PBEsol+DMFT at 600 K predicts that Rh3V2O10 in P-42_1m, No. 113 (double counting: following, bands: pbesol, kelvin: 600) (remark: with its metals' d counts shifted unequally) has a DMFT quasiparticle weight Z of 0.72.